Calculated properties

Compound  Space group  Method  Result
Hf₂FeCo  No. 225  r2SCAN  unscreened free-carrier plasma energy ħω_p 4.63 eV; lowest plasmon frequency 18.67 eV; solar absorptance at zero transmittance 49 %; luminous transmittance of a 10 nm thick film 22 %; mean ε2 over 800–2500 nm (interband only, no Drude term) 15
NiPd₂As₄  No. 12  r2SCAN  unscreened free-carrier plasma energy ħω_p 4.98 eV; lowest bare plasma energy over all polarisations 4.25 eV; lowest plasmon frequency 19.04 eV; LSPR quality factor −ε′/ε″ (λ = 633 nm) 0.31; solar absorptance at zero transmittance 35 %; luminous transmittance of a 10 nm thick film 19 %
Nb₆Mo₅Pt  No. 71  r2SCAN  unscreened free-carrier plasma energy ħω_p 4.62 eV; lowest bare plasma energy over all polarisations 4.34 eV; lowest plasmon frequency 11.40 eV; LSPR quality factor −ε′/ε″ (λ = 633 nm) 0.34; solar absorptance at zero transmittance 33 %; luminous transmittance of a 10 nm thick film 15 %
ScHf₂Ir₄Zn  No. 166  r2SCAN  unscreened free-carrier plasma energy ħω_p 4.25 eV; lowest plasmon frequency 15.09 eV; solar absorptance at zero transmittance 46 %; luminous transmittance of a 10 nm thick film 36 %; spectral width of the hyperbolic regime 0.00 eV; mean ε2 over 800–2500 nm (interband only, no Drude term) 33